Computed values

1. rock-salt NaH(100)/monoclinic ZrO₂(11-1) interface: r2SCAN+rVV10 work of separation 0.754 J/m², shortest distance across 2.15 Å, interface dipole -2.29 eV
2. Fm-3m CaO(100) on Cmc21 Bi2SiO5(100): r2SCAN+rVV10 work of separation 1.19 J/m², shortest distance across 2.18 Å, interface dipole -0.962 eV
3. hexagonal ZnO(0001)A/orthorhombic Ag₂GeS₃(010) interface: r2SCAN+rVV10 work of separation 1.30 J/m², shortest distance across 1.75 Å, interface dipole -0.498 eV
4. TiO₂(101) [I4₁/amd]/trigonal La₂O₃(0001) interface: r2SCAN+rVV10 work of separation 1.71 J/m², shortest distance across 1.82 Å, interface dipole 1.66 eV
5. hexagonal TaS₂(0001)/β-W(110) interface, lattice match 3: r2SCAN+rVV10 work of separation 2.47 J/m², shortest distance across 2.34 Å, contact potential 1.33 eV
6. bcc Ta(100)/tetragonal ZnF₂(100) interface: r2SCAN+rVV10 (remark: this method failed a lab check: work of separation) work of separation 2.21 J/m²
7. orthorhombic ScGe₂(021)/hexagonal CaIn₂P₂(10-10) interface: r2SCAN+rVV10 (remark: this method failed a lab check: work of separation) work of separation 0.854 J/m²
8. hexagonal Co(0001)/hexagonal InGaO₃(0001) interface: r2SCAN+rVV10 (remark: this method failed a lab check: work of separation) work of separation 1.23 J/m²